Calculated properties

amorphous indium-gallium oxide (3:1 In:Ga), O atom (bonded to 2 In and 1 Ga; 2.73 Å from the defect) at an O vacancy (charge +2; the missing O was bonded to 2 In and 1 Ga; nearest metals Ga at 2.3 Å, In at 2.5 Å, In at 2.5 Å, Ga at 2.6 Å and In at 2.9 Å) by r2SCAN (remark: not checked against measurements; a learned potential made the glass; without the cell's charged background, about 0.2 eV higher per unit of positive charge; with the core hole its sign may differ) → initial-state oxygen 1s core-electron binding energy minus its mean value in the film without defects 0.44 eV, defect-induced initial-state shift in the O 1s binding energy of the same atom 0.34 eV
amorphous indium-zinc oxide (2:1 In:Zn), O atom (bonded to 1 In and 3 Zn; 3.31 Å from the defect) at an O vacancy (charge +2; the missing O was bonded to 2 In and 1 Zn; nearest metals Zn at 1.5 Å, In at 2.1 Å, Zn at 2.7 Å, In at 2.9 Å and Zn at 3.1 Å) by r2SCAN (remark: not checked against measurements; a learned potential made the glass; without the cell's charged background, about 0.2 eV higher per unit of positive charge; with the core hole its sign may differ) → initial-state oxygen 1s core-electron binding energy minus its mean value in the film without defects -0.64 eV, defect-induced initial-state shift in the O 1s binding energy of the same atom -0.09 eV
amorphous indium-gallium oxide (2:1 In:Ga), O atom (bonded to 2 In and 2 Ga; 2.92 Å from the defect) at interstitial H (charge +1; as a hydroxyl; nearest metals Ga at 2.4 Å, Ga at 2.4 Å, Ga at 2.4 Å, In at 2.8 Å and In at 2.9 Å) by r2SCAN (remark: not checked against measurements; a learned potential made the glass; without the cell's charged background, about 0.2 eV higher per unit of positive charge; with the core hole its sign may differ) → initial-state oxygen 1s core-electron binding energy minus its mean value in the film without defects 0.52 eV, defect-induced initial-state shift in the O 1s binding energy of the same atom 0.30 eV
amorphous Ga-Zn oxide (Ga:Zn = 1:5), O atom (bonded to 1 Ga and 2 Zn; to 1 Ga and 3 Zn without the defect; 3.53 Å from the defect) at an O vacancy (charge 0; the missing O was bonded to 4 Zn; nearest metals Zn at 1.5 Å, Zn at 1.7 Å, Zn at 2.4 Å, Zn at 2.9 Å and Zn at 3.0 Å) by r2SCAN (remark: not checked against measurements; a learned potential made the glass; includes a lasting rearrangement of the glass; with the core hole its sign may differ) → initial-state oxygen 1s core-electron binding energy minus its mean value in the film without defects 0.01 eV, defect-induced initial-state shift in the O 1s binding energy of the same atom 0.13 eV
amorphous indium gallium zinc oxide with an atomic ratio of In:Ga:Zn = 3:1:1, O atom (bonded to 2 In and 2 Zn; 3.54 Å from the defect) at interstitial H (charge +1; as a hydroxyl; nearest metals In at 2.3 Å, In at 2.6 Å, In at 2.7 Å, In at 2.9 Å and In at 3.3 Å) by r2SCAN (remark: not checked against measurements; a learned potential made the glass; includes a lasting rearrangement of the glass; without the cell's charged background, about 0.2 eV higher per unit of positive charge; with the core hole its sign may differ) → initial-state oxygen 1s core-electron binding energy minus its mean value in the film without defects -0.19 eV, defect-induced initial-state shift in the O 1s binding energy of the same atom 0.25 eV
amorphous gallium-zinc oxide (5:1 Ga:Zn), O atom (bonded to 3 Ga; 3.54 Å from the defect) at interstitial H (charge -1; as H on metal; nearest metals Ga at 1.6 Å, Ga at 1.7 Å, Ga at 2.8 Å, Ga at 3.0 Å and Ga at 3.1 Å) by r2SCAN (remark: not checked against measurements; a learned potential made the glass; usually not the lowest form at this charge; without the cell's charged background, about 0.2 eV higher per unit of positive charge; with the core hole its sign may differ) → initial-state oxygen 1s core-electron binding energy minus its mean value in the film without defects -0.46 eV, defect-induced initial-state shift in the O 1s binding energy of the same atom -0.30 eV
amorphous gallium-zinc oxide (2:1 Ga:Zn), O atom (bonded to 3 Ga; 2.55 Å from the defect) at an O vacancy holding one H (charge -1; as H on metal; the missing O was bonded to 2 Ga and 1 Zn; nearest metals Zn at 1.8 Å, Ga at 1.8 Å, Ga at 2.4 Å, Ga at 3.0 Å and Ga at 3.2 Å) by r2SCAN (remark: not checked against measurements; a learned potential made the glass; it may ionize in a larger cell; metals trap two of the electrons; without the cell's charged background, about 0.2 eV higher per unit of positive charge; with the core hole its sign may differ) → initial-state oxygen 1s core-electron binding energy minus its mean value in the film without defects -0.50 eV, defect-induced initial-state shift in the O 1s binding energy of the same atom -0.09 eV
amorphous gallium-zinc oxide (1:1 Ga:Zn), O atom (bonded to 1 Ga and 3 Zn; 3.60 Å from the defect) at an O vacancy holding one H (charge -1; as H on metal; the missing O was bonded to 2 Ga and 1 Zn; nearest metals Ga at 1.8 Å, Ga at 1.8 Å, Zn at 2.4 Å, Zn at 3.0 Å and Zn at 3.3 Å) by r2SCAN (remark: not checked against measurements; a learned potential made the glass; metals trap two of the electrons; without the cell's charged background, about 0.2 eV higher per unit of positive charge; with the core hole its sign may differ) → initial-state oxygen 1s core-electron binding energy minus its mean value in the film without defects -0.11 eV, defect-induced initial-state shift in the O 1s binding energy of the same atom -0.04 eV